crystal  case  method  remark  formation energy, charge state -1 [eV]  formation energy, charge state -2 [eV]
C vacancy near the interface of SiO2 on 4H-SiC(11-20)  0.8 Å into the 4H-SiC from interface 2, at a site bonded to 1 O + 3 Si, Fermi level at the VBM of 4H-SiC, against graphite  r2SCAN meta-GGA  one site in one model; not checked against measurements  3.31  6.55